Computed values

| Compound | Space group | Case | Theory | Remark | Result | experimental value |
|---|---|---|---|---|---|---|
| CaRuO3 | I4/mcm | - | WC | - | average DOS within approximately ±0.2 eV of the Fermi level 0.734 states/eV per atom; spin polarization near the Fermi level -27.81 %; maximum site-projected spin moment 0.248 Bohr magnetons | - |
| WMoTe4 | - | two-dimensional structure | PBEsol+SOC | - | average DOS within approximately ±0.2 eV of the Fermi level 0.198 states/eV per atom | - |
| Ni2InSb | Fm-3m | at 6 GPa | GGA-PBE | - | average DOS within approximately ±0.2 eV of the Fermi level 0.483 states/eV per atom; mean Fermi velocity ⟨v_F⟩ 4.678 10⁵ m/s | - |
| Ni | Fm-3m | - | GGA-PBEsol | - | average DOS within approximately ±0.2 eV of the Fermi level 1.684 states/eV per atom; mean Fermi velocity ⟨v_F⟩ 2.801 10⁵ m/s; spin polarization near the Fermi level -80.01 %; polycrystalline shear modulus in the Voigt-Reuss-Hill approximation 107.8 GPa; VRH Young's modulus 279.4 GPa; elastic stiffness c11 317.6 GPa | shear modulus 79 GPa (fcc, commercial purity), Young's modulus 207 GPa (fcc, average), C11 250 GPa (298 K) |
| Ge2PbC3 | P3m1 | - | GGA-PBEsol | - | average DOS within approximately ±0.2 eV of the Fermi level 0.171 states/eV per atom | - |
| In2PSb | R3m | +1.6% biaxial strain in the (11-20) plane | GGA-PBEsol | - | average DOS within approximately ±0.2 eV of the Fermi level 0.059 states/eV per atom; energy relative to the unstrained structure 4.549 meV per atom; half-trace of the in-plane stress tensor (compression negative) 1.514 GPa | - |
| Ni2AlGe | Fm-3m | on the lattice of Ni2MnGe | PW91 | - | average DOS within approximately ±0.2 eV of the Fermi level 0.336 states/eV per atom; mean Fermi velocity ⟨v_F⟩ 7.239 10⁵ m/s; maximum site-projected spin moment 0.000 Bohr magnetons | - |
| Ni6GeSi | P4/mmm | -3.6% biaxial strain in the (001) plane, other dimensions held | GGA-PBEsol | doubtful | average DOS within approximately ±0.2 eV of the Fermi level 0.413 states/eV per atom; energy relative to the unstrained structure 49.10 meV per atom | - |
| Hg2TeS | R-3m | on the lattice of Pb2TeS | GGA-PBEsol | - | average DOS within approximately ±0.2 eV of the Fermi level 0.668 states/eV per atom; mean Fermi velocity ⟨v_F⟩ 4.370 10⁵ m/s | - |
| MgCu2ZnO4 | Pmmm | - | GGA-PBE | - | average DOS within approximately ±0.2 eV of the Fermi level 0.368 states/eV per atom | - |
| Ti3NiSi4 | Pm | +2.25% biaxial strain in the (001) plane | r²SCAN | - | average DOS within approximately ±0.2 eV of the Fermi level 0.448 states/eV per atom | - |
| CaHg2Sb2 | I4/mmm | - | r²SCAN | - | average DOS within approximately ±0.2 eV of the Fermi level 0.450 states/eV per atom | - |
| CuAl3 | P4/mmm | - | WC | - | average DOS within approximately ±0.2 eV of the Fermi level 0.293 states/eV per atom; total energy with respect to the Cmmm structure -57.44 meV per atom | - |
| Ag3Sb | P-6m2 | - | GGA-PBE | - | average DOS within approximately ±0.2 eV of the Fermi level 0.340 states/eV per atom | - |
| Al | Fm-3m | - | LDA | - | average DOS within approximately ±0.2 eV of the Fermi level 0.383 states/eV per atom; mean Fermi velocity ⟨v_F⟩ 14.98 10⁵ m/s; polycrystalline shear modulus in the Voigt-Reuss-Hill approximation 41.13 GPa; VRH Young's modulus 107.6 GPa; elastic stiffness c11 142.7 GPa; elastic stiffness c12 69.10 GPa | shear modulus 26 GPa (fcc), Young's modulus 70 GPa (thin rod), C11 106.43 GPa (single crystal, 300 K), C12 62.2 GPa (fcc, single crystal, 298 K) |
| TaWN2 | P3m1 | +2% uniaxial strain along [0001], other dimensions held | GGA-PBE | - | average DOS within approximately ±0.2 eV of the Fermi level 0.827 states/eV per atom; mean Fermi velocity ⟨v_F⟩ 2.510 10⁵ m/s; energy relative to the unstrained structure 8.250 meV per atom; longitudinal stress in uniaxial tension (+) or compression (−) 10.33 GPa | - |
| Ag2AuAl | P3m1 | at 2.5 GPa | r²SCAN | - | average DOS within approximately ±0.2 eV of the Fermi level 0.181 states/eV per atom; mean Fermi velocity ⟨v_F⟩ 11.51 10⁵ m/s | - |
| Hf4Zn3 | P6/mmm | on the lattice of Hf4Al3 | GGA-PBEsol | - | average DOS within approximately ±0.2 eV of the Fermi level 1.024 states/eV per atom | - |
| NbW2Ge3Si3 | I4mm | +2% biaxial strain in the (100) plane | r²SCAN+rVV10 | - | average DOS within approximately ±0.2 eV of the Fermi level 0.229 states/eV per atom | - |
| W3Mo4 | R3m | +1.5% uniaxial strain along [0001] | r²SCAN | - | average DOS within approximately ±0.2 eV of the Fermi level 0.480 states/eV per atom | - |
| HfTi8 | Amm2 | -1% biaxial strain in the (001) plane | GGA-PBEsol | - | average DOS within approximately ±0.2 eV of the Fermi level 0.963 states/eV per atom; energy relative to the unstrained structure 3.075 meV per atom; half-trace of the in-plane stress tensor (compression negative) -2.411 GPa | - |
| IrNiSi2 | Pmn21 | +3% biaxial strain in the (001) plane, other dimensions held | rSCAN | - | average DOS within approximately ±0.2 eV of the Fermi level 0.172 states/eV per atom | - |
| WP2 | C2/m | - | GGA-PBEsol | - | average DOS within approximately ±0.2 eV of the Fermi level 0.287 states/eV per atom | - |
| In2Cd | I4/mmm | - | GGA-PBEsol | - | average DOS within approximately ±0.2 eV of the Fermi level 0.418 states/eV per atom | - |